* LuS (10-10) surface in P-6m2, hexagonal: r²SCAN γ_surf 1.2 J m-2